Calculated properties

compound  case  functional  remark  result
gaseous RuH2(CO)⁻  doublet, anion of: carbonyldihydridoruthenium  ωB97X-D3(BJ)  -  highest Hirshfeld spin population on one H atom 0.00; Hirshfeld spin population on the carbonyl ligand -0.02
gaseous GeH3I⁻  doublet, anion of: iodogermane  ωB97X-D3(BJ)  -  highest Hirshfeld spin population on one H atom 0.10; Hirshfeld spin population on the I atom 0.29
gaseous GeH3F⁺  doublet, rearranged, cation of: fluorogermane  ωB97X-D3(BJ)  -  highest Hirshfeld spin population on one H atom 0.10; Hirshfeld spin population on the F atom 0.03
gaseous SiH3Br⁺  doublet, cation of: bromosilane  ωB97X-D3(BJ)  -  highest Hirshfeld spin population on one H atom 0.05; Hirshfeld spin population on the Br atom 0.90
gaseous SiH3Br⁻  doublet, anion of: bromosilane  ωB97X-D3(BJ)  the ion is at best metastable  highest Hirshfeld spin population on one H atom 0.10; Hirshfeld spin population on the Br atom 0.22
gaseous HfH3Cl⁺  doublet, rearranged, cation of: chlorotrihydridohafnium  ωB97X-D3(BJ)  -  highest Hirshfeld spin population on one H atom 0.02; Hirshfeld spin population on the Cl atom 0.01
gaseous SnH3Br⁻  doublet, anion of: bromotrihydridotin  ωB97X-D3(BJ)  -  highest Hirshfeld spin population on one H atom 0.14; Hirshfeld spin population on the Br atom 0.22
gaseous SiH3I⁻  doublet, anion of: iodosilane  ωB97X-D3(BJ)  -  highest Hirshfeld spin population on one H atom 0.09; Hirshfeld spin population on the I atom 0.27
gaseous GeH3Br⁻  doublet, anion of: bromogermane  ωB97X-D3(BJ)  -  highest Hirshfeld spin population on one H atom 0.11; Hirshfeld spin population on the Br atom 0.24